Compound & Space group & Case & Theory & Remark & Result \\
\hline
tetragonal HfZrTi$_2$Fe$_2$Ru$_2$ & P$\bar{4}$m2 & - & PBEsol & - & elastic stiffness coefficient c$_{33}$ 377.7 GPa; elastic stiffness coefficient c$_{44}$ 69.38 GPa; Poisson's ratio (Voigt–Reuss–Hill average) 0.309; polycrystalline P-wave velocity 5.793 km/s; transverse sound velocity v$_t$ of the polycrystalline aggregate 3.048 km/s; elastic Debye temperature θ$_D$ 414.5 K \\
tetragonal Ta$_4$ZrC$_4$ & I4/m & - & LDA & - & DOS within ~0.2 eV of E$_F$ 0.433 states/eV per atom \\
hexagonal Mg$_4$IrPdIn$_2$ & P$\bar{6}$m2 & - & HSE06 & - & wavenumber of the lowest-lying optical phonon at the Brillouin zone centre (negative if imaginary) 59.61 cm-1 \\
orthorhombic Mo$_2$Ir$_3$Au$_3$ & Pmmn & - & r2SCAN & - & mass density 17.92 g/cm³; mean NN distance 2.694 angstrom; a 3.951 angstrom; b 7.981 angstrom; unit-cell edge length c 7.991 angstrom; average distance from the Ir site to its 12 nearest neighbors 2.763 angstrom \\
trigonal TiTa$_3$Si$_2$C$_6$ & P3m1 & - & BLYP & - & DOS within ~0.4 eV of E$_F$ 0.270 states/eV per atom \\
tetragonal HfTi$_3$V$_8$N$_4$ & I4mm & - & PET-OMat-S (machine-learned potential) & without LO-TO splitting & highest phonon wavenumber at q = 0 (without LO–TO splitting) 634 cm-1 \\
tetragonal ordered BaZn$_{3.5}$Cd$_{0.5}$ & P$\bar{4}$m2 & under uniaxial strain of +2% in the [110] direction & r2SCAN & - & DOS within ~0.2 eV of E$_F$ 0.649 states/eV per atom; energy relative to the unstrained structure 0.014 meV per atom; uniaxial stress (tension positive) 0.132 GPa \\
hexagonal TaReGe & P$\bar{6}$2m & - & r2SCAN & - & volume 15 Å³ per atom \\